1. low-density a-InGaZnO4 model with ρ = 5.53 g·cm⁻³, In atom (bonded to 6 O at 2.16 to 2.32 Å), defect-free, quenched sample 2: LAK on r2SCAN geometries (remark: such values missed their lab check, which had only other elements; a learned potential made the glass) quadrupole coupling C_Q of ¹¹⁵In 118 MHz